First-principles data

Formula	Symmetry	Method	Debye temperature from elastic constants [K]
AgSnY₂	Fm3̄m, cubic	PBEsol	226.8
NiZr₃	P4/mmm, tetragonal	HSE06	313.4
TiTaN2	Pmmn	PBEsol	628.4
CaO₂Zn	P3₁21, trigonal	HISS	334.0
AlGa₄P₆Tl	P3m1, trigonal	HSE06	396.1
AlAuI₄	I4̄, tetragonal	N12	76.43
As₂Li₂MgZn	P4̄m2, tetragonal	PBEsol	401.3
BaScSe₂	R3̄m, rhombohedral	HSE06	287.7